Computed values

| Crystal | System | Method | ΔZPE‡ (transition state minus adsorbed state) [eV] | Zero-point energy correction to the transition-state energy relative to the separated reactants [eV] | ZPE(adsorbed state before reaction) − ZPE(separated reactants) [eV] | Change in the product's energy relative to the separated reactants on including ZPE [eV] |
|---|---|---|---|---|---|---|
| clean (112̄0) surface of AlN | reaction SiH4(g) → SiH3* + H* (dissociative adsorption; SiH3 goes to the N atom and H to the Al atom) at two bonded surface atoms (bare Al and bare N), 1.07 nm² simulation cell | r2SCAN+rVV10 | -0.02 | 0.06 | 0.07 | 0.06 |